compound & system & theory & Wiberg index for V bonding to the phosphoryl O of the ligand & Wiberg bond index (WBI) of the V–oxo bond & lowest V–H2O bond order (Wiberg) & max. WBI(V–OH2) \\
\hline
[VO(HPO$_{4}$)(H$_{2}$O)$_{4}$](aq) & distorted octahedral, doublet, ligand bound by 1 phosphoryl O, protonated at phosphoryl O; ligand, in any protonation state: phosphate & ωB97M-V/SMD//B3LYP-D4 with no outer waters & 0.56 & 2.08 & 0.17 & 0.37 \\